Q: What does r²SCAN give for an In atom (bonded to 6 O; 2.97 Å from the defect) at interstitial H (charge -1; as H on metal; nearest metals Ga at 1.6 Å, Zn at 2.4 Å, Zn at 2.4 Å, Zn at 2.8 Å and In at 3.0 Å) in low-density a-InGaZnO4 (ρ = 5.24 g/cm³) (remark: not checked against measurements; a learned potential made the glass; usually not the lowest form at this charge; without the cell's charged background, about 0.2 eV higher per unit of positive charge; with the core hole its sign may differ)?
A: The initial-state In 1s binding-energy shift (relative to its element's mean in the defect-free film) is -0.49 eV and the initial-state In 1s binding-energy shift (relative to the same atom without the defect) is -0.19 eV.